Simulation summary

wurtzite AlN (P6₃mc), B_Al–Mg_Al center, charge 0, spin 1/2, about Cs symmetry, nucleus: Al with 4 N at 1.89 to 1.90 Å, 4.6 Å from the atom with the most spin, mean of 2 alike
functional: HSE06
remark: the isotropic part lacks core polarization
principal ²⁷Al hyperfine value (smallest in size): 2.41 MHz
principal ²⁷Al hyperfine value (middle in size): 2.44 MHz
principal ²⁷Al hyperfine value (largest in size): 5.78 MHz

alpha-Al₂O₃ (R3̄c), bismuth replacing aluminum, charge -1, spin 1/2, about C3 symmetry, nucleus: Al with 6 O at 1.85 to 2.00 Å, 4.65 Å from the atom with the most spin, mean of 3 alike
functional: HSE06
remark: the isotropic part lacks core polarization
principal ²⁷Al hyperfine value (smallest in size): 7.03 MHz
principal ²⁷Al hyperfine value (middle in size): 7.20 MHz
principal ²⁷Al hyperfine value (largest in size): 8.97 MHz